distorted form of the adsorbate-free c-TaN(100) surface, surface Ta atom (bonded to 5 N, and to F of the adsorbate; 0.5 Å below the adsorbate-free surface's top heavy atom) beside reacted HF (split into F (on Ta) and H (on Ta)), coverage 0.65 per nm²
functional: r²SCAN ΔSCF on r²SCAN+rVV10 geometries
remark: its lab check passed, but had no case like this; the thin slab distorts; the surface is metastable, as it has a lower form; the slab is probably too thin, so it may be 0.4 eV off; its calibration, in a metal, may not carry over; other products may be lower
Ta 4f7/2 core-level binding energy relative to EF (calibrated against one experimental peak): 24.35 eV